r2SCAN+rVV10 predicts that a short-circuited Ru(0001)/ZrO<sub>2</sub>(111)/Ru(0001) capacitor with a polar Pca2_1 film (6 cation planes thick, hcp Ru strained to fit the film, abrupt single-domain model, polarization counted from cubic fluorite, with 1/2 F added for each outermost cation at its top interface, polarized toward the top interface) (remark: not checked against measurements; rough, as the potential in the film isn't linear; the film became distorted at an interface) has a D-field in the middle of the film of 40.7 μC/cm2.
r2SCAN predicts that an O-vacancy defect near the Hf<sub>0.5</sub>Zr<sub>0.5</sub>O<sub>2</sub>(100) (orthorhombic)/Al<sub>2</sub>O<sub>3</sub> (amorphous) interface (0.1 Å from interface 2 in a-Al<sub>2</sub>O<sub>3</sub>, coordinated by 2 Al, 1 Hf and 1 Zr) (remark: one site in one model; a metastable level in HSE06; the same calculation in HSE06 missed its lab check) has an ε(+1/0) − E<sub>VBM</sub> (orthorhombic Hf<sub>0.5</sub>Zr<sub>0.5</sub>O<sub>2</sub>) of 3.38 eV.
ωB97M-V//r2SCAN+rVV10 predicts that the etch step (*F)(*PH)GaF2 → the surface without it + GaF3(g) (GaF3 leaving; once the site has reacted with 3 HF) on clean (110) surface of GaP (1.25 nm² surface cell) (remark: not checked against measurements) has an overall reaction energy to the desorbed products of 2.10 eV and an energy change on desorption of the gaseous product of 2.05 eV.
ωB97M-V//ωB97X-D3(BJ) predicts that the gas-phase proton-transfer reaction InHF<sub>2</sub> + H<sub>2</sub> → InH<sub>2</sub>F + HF (remark: this method missed its lab check on activation energies) has a ΔH‡(298 K) relative to separated reactants on the singlet surface of 77.0 kJ/mol.